{"formula": "AlCoO3", "sg": "No. 148", "case": "at 300 K", "xc": "r²SCAN+U", "lattice thermal conductivity [W/(m K)]": 43, "isotopically pure lattice thermal conductivity [W/(m K)]": 44, "lattice thermal conductivity in 100 nm grains [W/(m K)]": 22, "lattice thermal diffusivity [mm²/s]": 14, "isochoric heat capacity [MJ/(m³ K)]": 3.13, "heat capacity weighted anharmonic linewidth percent of frequency": 0.47}
{"formula": "BaHo2PdO5", "sg": "P4/mbm", "case": "at 600 K", "xc": "r²SCAN", "lattice thermal conductivity [W/(m K)]": 1.8, "isotopically pure lattice thermal conductivity [W/(m K)]": 1.8, "lattice thermal conductivity in 100 nm grains [W/(m K)]": 1.7, "lattice thermal diffusivity [mm²/s]": 0.64, "isochoric heat capacity [MJ/(m³ K)]": 2.88, "heat capacity weighted anharmonic linewidth percent of frequency": 7.3}
{"formula": "BiInS", "sg": "No. 12", "case": "at 300 K", "xc": "r²SCAN+rVV10", "lattice thermal conductivity (a) [W/(m K)]": 1.3, "lattice thermal conductivity (b) [W/(m K)]": 6.2, "lattice thermal conductivity (c) [W/(m K)]": 2.0}
{"formula": "Sr2CaAs2", "sg": "Ibam", "case": "at 600 K", "xc": "r²SCAN+rVV10", "lattice thermal conductivity [W/(m K)]": 0.85, "isotopically pure lattice thermal conductivity [W/(m K)]": 0.85, "lattice thermal conductivity in 100 nm grains [W/(m K)]": 0.76, "lattice thermal diffusivity [mm²/s]": 0.66, "isochoric heat capacity [MJ/(m³ K)]": 1.29, "heat capacity weighted anharmonic linewidth percent of frequency": 6.9}
{"formula": "spinel zinc aluminum sulfide", "case": "at 600 K", "xc": "r²SCAN", "lattice thermal conductivity [W/(m K)]": 5.6, "isotopically pure lattice thermal conductivity [W/(m K)]": 5.6, "lattice thermal conductivity in 100 nm grains [W/(m K)]": 3.7, "lattice thermal diffusivity [mm²/s]": 2.5, "isochoric heat capacity [MJ/(m³ K)]": 2.22, "heat capacity weighted anharmonic linewidth percent of frequency": 3.2}
{"formula": "LaO16V4Y3", "sg": "No. 21", "case": "at 600 K", "xc": "r²SCAN", "lattice thermal conductivity (a) [W/(m K)]": 3.9, "lattice thermal conductivity (b) [W/(m K)]": 2.8, "lattice thermal conductivity (c) [W/(m K)]": 2.8}
{"formula": "GeSi", "sg": "Pmma", "case": "at 300 K", "xc": "r²SCAN", "lattice thermal conductivity (a) [W/(m K)]": 78, "lattice thermal conductivity (b) [W/(m K)]": 67, "lattice thermal conductivity (c) [W/(m K)]": 53}
{"formula": "trihafnium tetranitride", "sg": "No. 12", "case": "at 300 K", "xc": "r²SCAN", "lattice thermal conductivity (a) [W/(m K)]": 10, "lattice thermal conductivity (b) [W/(m K)]": 18, "lattice thermal conductivity (c) [W/(m K)]": 11}
{"formula": "B2CaO6Pt", "sg": "No. 148", "case": "at 300 K", "xc": "r²SCAN", "lattice thermal conductivity [W/(m K)]": 15, "isotopically pure lattice thermal conductivity [W/(m K)]": 15, "lattice thermal conductivity in 100 nm grains [W/(m K)]": 8.6, "lattice thermal diffusivity [mm²/s]": 6.1, "isochoric heat capacity [MJ/(m³ K)]": 2.41, "heat capacity weighted anharmonic linewidth percent of frequency": 1.0}
{"formula": "F4Na2Pd", "sg": "No. 14", "case": "at 300 K", "xc": "r²SCAN", "lattice thermal conductivity [W/(m K)]": 2.5, "isotopically pure lattice thermal conductivity [W/(m K)]": 2.5, "lattice thermal conductivity in 100 nm grains [W/(m K)]": 2.0, "lattice thermal diffusivity [mm²/s]": 0.93, "isochoric heat capacity [MJ/(m³ K)]": 2.69, "heat capacity weighted anharmonic linewidth percent of frequency": 5.8}
{"formula": "Co21Sn2B6", "sg": "Fm-3m", "case": "at 600 K", "xc": "r²SCAN", "remark": "metallic, and in good metals electrons carry most of the heat; the lattice part leaves out scattering by electrons, so may be too high", "lattice thermal conductivity [W/(m K)]": 2.8, "isotopically pure lattice thermal conductivity [W/(m K)]": 2.8, "lattice thermal conductivity in 100 nm grains [W/(m K)]": 2.3, "lattice thermal diffusivity [mm²/s]": 0.69, "isochoric heat capacity [MJ/(m³ K)]": 3.96, "heat capacity weighted anharmonic linewidth percent of frequency": 2.8}
{"formula": "orthorhombic thulium chromite", "case": "at 600 K", "xc": "r²SCAN+U", "lattice thermal conductivity [W/(m K)]": 4.0, "isotopically pure lattice thermal conductivity [W/(m K)]": 4.0, "lattice thermal conductivity in 100 nm grains [W/(m K)]": 2.9, "lattice thermal diffusivity [mm²/s]": 1.1, "isochoric heat capacity [MJ/(m³ K)]": 3.60, "heat capacity weighted anharmonic linewidth percent of frequency": 3.3}